[r²SCAN+rVV10] orthorhombic Sn4Sb2AsSe [Fmm2, No. 42]: interband ε2 (0.5 eV) = 98, interband ε2 (0.75 eV) = 48, interband ε2 (1 eV) = 33, interband ε2 (1.25 eV) = 35, interband ε2 (1.5 eV) = 38, interband ε2 (2 eV) = 33
[r²SCAN+rVV10] tetragonal AcTl2O [P4/nmm, No. 129]: interband ε2 (3 eV) = 14, interband ε2 (5 eV) = 3.2
[r²SCAN] monoclinic Zr3PtGa3 [C2/m, No. 12]: interband ε2 (0.5 eV) = 77, interband ε2 (0.75 eV) = 51, interband ε2 (1 eV) = 34, interband ε2 (1.25 eV) = 24, interband ε2 (1.5 eV) = 19, interband ε2 (2 eV) = 18
[r²SCAN] orthorhombic La2Ag2Au3 [Cmcm, No. 63]: interband ε2 (0.5 eV) = 73, interband ε2 (0.75 eV) = 56, interband ε2 (1 eV) = 38, interband ε2 (1.25 eV) = 29, interband ε2 (1.5 eV) = 22, interband ε2 (2 eV) = 13
[r²SCAN] hexagonal Zr3Pd2PtZn3 [P-62m, No. 189]: interband ε2 (3 eV) = 13, interband ε2 (5 eV) = 9.0
[r²SCAN] monoclinic Sr2ZnGa3 [Cm, No. 8]: interband ε2 (3 eV) = 18, interband ε2 (5 eV) = 4.2
[r²SCAN] La4RhPtAu2 [P2/m]: interband ε2 (0.5 eV) = 37, interband ε2 (0.75 eV) = 21, interband ε2 (1 eV) = 27, interband ε2 (1.25 eV) = 34, interband ε2 (1.5 eV) = 37, interband ε2 (2 eV) = 12
[r²SCAN] RhIr2Cu [C2/m]: interband ε2 (3 eV) = 16, interband ε2 (5 eV) = 6.0
[r²SCAN] LaInGa [Imma]: interband ε2 (0.5 eV) = 13, interband ε2 (0.75 eV) = 11, interband ε2 (1 eV) = 17, interband ε2 (1.25 eV) = 28, interband ε2 (1.5 eV) = 26, interband ε2 (2 eV) = 14
[r²SCAN] hexagonal HfZr5 [P6/mmm, No. 191]: interband ε2 (3 eV) = 19, interband ε2 (5 eV) = 7.9
[r²SCAN] tetragonal LaPd4Zn8 [I4/mmm, No. 139]: interband ε2 (3 eV) = 8.8, interband ε2 (5 eV) = 6.4
[r²SCAN] tetragonal Zr2AuGa [P4/mmm, No. 123]: interband ε2 (3 eV) = 15, interband ε2 (5 eV) = 9.7
[r²SCAN] tetragonal Ti4NiRh3 [P4/mmm, No. 123]: interband ε2 (0.5 eV) = 63, interband ε2 (0.75 eV) = 35, interband ε2 (1 eV) = 28, interband ε2 (1.25 eV) = 28, interband ε2 (1.5 eV) = 24, interband ε2 (2 eV) = 14
[r²SCAN] tetragonal HfCuGeAs [P4/nmm, No. 129]: interband ε2 (3 eV) = 16, interband ε2 (5 eV) = 13
[r²SCAN+rVV10] orthorhombic CsPd2Bi [Pmmn, No. 59]: interband ε2 (0.5 eV) = 8.9, interband ε2 (0.75 eV) = 8.6, interband ε2 (1 eV) = 8.5, interband ε2 (1.25 eV) = 6.1, interband ε2 (1.5 eV) = 4.2, interband ε2 (2 eV) = 5.6
[r²SCAN] tetragonal Sc3Ga2 [I4/mcm, No. 140]: interband ε2 (3 eV) = 11, interband ε2 (5 eV) = 8.7